First-principles data

We ran DFT-r2SCAN on orthorhombic Y3Cu2Ga (Cmcm) and found that its surface energy of the most stable facet and termination is 0.93 J m-2 and its work function Φ for the most stable facet and termination is 2.97 eV.